Simulation summary

At the r2SCAN level, Cr_C in 4H-SiC (4H, C(k) site, q = +1, 3 unpaired electrons, off-center Cr resembling an interstitial-vacancy pair) shows a Cr–Si distance (4th nearest Si among the neighbors of Cr and of its original site) of 3.03 Å and a radial force constant for the 4th shortest Cr–Si contact (counting Si atoms neighbouring Cr or its unrelaxed site) of -1.6 eV/Å².
According to PBEsol, Cr_Si in Si (uncharged, 2 unpaired e⁻) (remark: from a small supercell, whose images affect the defect strongly) has a separation between the chromium atom and each of its 4 nearest silicon atoms of 2.37 Å and a harmonic chromium–silicon stretch constant for the 4 closest silicon atoms of 7.7 eV/Å².